compound  system  functional  remark  result
clean AlN(10-10)  surface Al atom (bonded to 3 N, and to N of the adsorbate; level with the adsorbate-free surface's top heavy atom) beside intact adsorbed SiH3(NiPr2), surface concentration Γ = 1.08 nm⁻²  HSE06 ΔSCF on r2SCAN+rVV10 geometries  its lab check passed, but had no case like this; at best metastable, as a reacted form is lower  Al 2p3/2 BE shift from the substrate signal 0.59 eV
amorphous Al2O3 with 7.2 OH per nm²  surface Al atom (bonded to 4 O, and to N of the adsorbate; 1.7 Å below the adsorbate-free surface's top heavy atom) beside intact adsorbed Zr(NEtMe)4, coverage 0.45 per nm²  PBEsol ΔSCF on r2SCAN+rVV10 geometries  its lab check passed, but had no case like this; one small patch, and a learned potential made the glass; the surface is metastable, as it has a lower form; at best metastable, as a reacted form is lower; a bond of the surface opens  Al 2p3/2 BE shift from the substrate signal 0.32 eV
OH-terminated 4H-SiC(0001) (one OH per surface Si atom)  Al atom (bonded to O and 2 C, and to O of the surface) of intact adsorbed AlMe2(OiPr), surface concentration Γ = 1.02 nm⁻²  r2SCAN ΔSCF on r2SCAN+rVV10 geometries  not checked against measurements; an idealized termination  ΔEb(Al 2p3/2) relative to the Al site with bonds to O and 2 C in an isolated Me2Al(OiPr) molecule -1.52 eV; initial-state part of the Al 2p3/2 shift (relative to Al bonded to O and 2 C in gaseous AlMe2(OiPr)) -0.32 eV; final-state shift ΔEf of the Al 2p3/2 level relative to Al bonded to O and 2 C in gaseous Me2Al(O-i-Pr) -1.20 eV
amorphous HfO2 surface at a coverage of 6.7 F atoms per nm²  Al atom (bonded to 2 C and Cl, and to O of the surface) of intact adsorbed AlMe2Cl, surface concentration Γ = 0.84 nm⁻²  r2SCAN ΔSCF on r2SCAN+rVV10 geometries  not checked against measurements; one small patch, and a learned potential made the glass; the surface is metastable, as it has a lower form  Al 2p3/2 XPS chemical shift vs. gas-phase Al(CH3)2Cl (its Al bonded to 2 C and Cl) -1.62 eV; ΔEi of the Al 2p3/2 level w.r.t. Al bonded to 2 C and Cl in gaseous AlMe2Cl -0.28 eV; ΔEFS(Al 2p3/2) vs. Al(2 C, Cl) in AlMe2Cl(g) -1.34 eV